Within r2SCAN, SnRh<sub>2</sub>Np (Fm-3m) is found to have a magnetic moment per atom of 0.0 μB per atom.
Within r2SCAN, Pt<sub>2</sub>LiO<sub>3</sub> (R-3m) is found to have a magnetic moment per atom of 0.0 μB per atom.
RuFeUSi<sub>2</sub> (P4/nmm) was studied in r2SCAN, where its magnetic moment per atom equals 0.0 μB per atom.
Within r2SCAN, ZnRa<sub>2</sub>Si<sub>2</sub>O<sub>7</sub> (P-42<sub>1</sub>m) is found to have a magnetic moment per atom of 0.0 μB per atom.
Within r2SCAN, Au<sub>3</sub>Lu<sub>5</sub>Na<sub>2</sub>O<sub>10</sub> (R-3m) is found to have a magnetic moment per atom of 0.0 μB per atom.
Within r2SCAN, L10 AuCu is found to have a magnetic moment per atom of 0.0 μB per atom.
BeI2 (P42/nmc) was studied in r²SCAN+U+rVV10, where its magnetic moment per atom equals 0.0 μB per atom.
NiMgH<sub>3</sub> (Pm-3m) was studied in r2SCAN, where its magnetic moment per atom equals 0.0 μB per atom.
Fe<sub>2</sub>N<sub>2</sub>H<sub>6</sub>S<sub>3</sub> (R32) was studied in r2SCAN, where its magnetic moment per atom equals 0.0 μB per atom.
Within r2SCAN, CuAl2-type In<sub>2</sub>Ag is found to have a magnetic moment per atom of 0.0 μB per atom.
Li2CrMoO4 (R-3m) was studied in r²SCAN+U, where its magnetic moment per atom equals 0.0 μB per atom.
TiCaN<sub>2</sub> (P4/nmm) was studied in HSE06, where its magnetic moment per atom equals 0.0 μB per atom.
Within PBE, Sn<sub>2</sub>Li<sub>13</sub> (P-3m1) is found to have a magnetic moment per atom of 0.0 μB per atom.
Mn2IrPt (I4/mmm) was studied in PBE, where its magnetic moment per atom equals 0.0 μB per atom.
Within r2SCAN, TaLu<sub>3</sub>O<sub>7</sub> (Amm2) is found to have a magnetic moment per atom of 0.0 μB per atom.
Fe<sub>2</sub>Ca<sub>3</sub>Ba<sub>2</sub>H<sub>13</sub> (R3m) was studied in r2SCAN, where its magnetic moment per atom equals 0.0 μB per atom.
Within r²SCAN+rVV10, barium thorium sulfide (Ba₂ThS₆) (P4₂/nmc) is found to have a magnetic moment per atom of 0.0 μB per atom.
Within r2SCAN, Rh<sub>4</sub>Mn<sub>3</sub>Te (R-3m) is found to have a magnetic moment per atom of 1.9 μB per atom.
Within r2SCAN, KCu2NbS4 (P2) is found to have a magnetic moment per atom of 0.0 μB per atom.
Within PBE, Ni<sub>4</sub>Ca<sub>3</sub>Si<sub>8</sub> (I4/mmm) is found to have a magnetic moment per atom of 0.0 μB per atom.
NaLi4F5 (I4/m) was studied in HSE06, where its magnetic moment per atom equals 0.0 μB per atom.
Within r2SCAN, Zr2TiB6 (P6/mmm) is found to have a magnetic moment per atom of 0.0 μB per atom.
Within r²SCAN+rVV10, Y<sub>3</sub>SbSe<sub>6</sub> (P2<sub>1</sub>/m) is found to have a magnetic moment per atom of 0.0 μB per atom.
Rh<sub>3</sub>ScB (Pmm2) was studied in PBEsol, where its magnetic moment per atom equals 0.0 μB per atom.
Within r2SCAN, KFeC<sub>2</sub>O<sub>6</sub> (R-3) is found to have a magnetic moment per atom of 0.0 μB per atom.
Within r²SCAN+rVV10, Y2Ni2BeGe2 (I4/mmm) is found to have a magnetic moment per atom of 0.1 μB per atom.
KOH (I4/m) was studied in PBE, where its magnetic moment per atom equals 0.0 μB per atom.
Within r²SCAN+rVV10, TiBrF<sub>3</sub> (P4/mmm) is found to have a magnetic moment per atom of 0.0 μB per atom.
ordered In<sub>1.5</sub>Al<sub>0.5</sub>Te<sub>3</sub> (Pm) was studied in r2SCAN, where its magnetic moment per atom equals 0.0 μB per atom.
Within r²SCAN+rVV10, PtSi<sub>2</sub>O<sub>6</sub> (C2/m) is found to have a magnetic moment per atom of 0.0 μB per atom.
CuLiGe (I4<sub>1</sub>/amd) was studied in r2SCAN, where its magnetic moment per atom equals 0.0 μB per atom.
Within r²SCAN+rVV10, α-PbCsCl<sub>3</sub> is found to have a magnetic moment per atom of 0.0 μB per atom.